First-principles data

According to r2SCAN+rVV10, Cs2GaBTe5 (P-1) has an E_form of -0.6 eV/atom.
At the r²SCAN level, CuP15 (P21/c) shows an E_form of 0.0 eV/atom.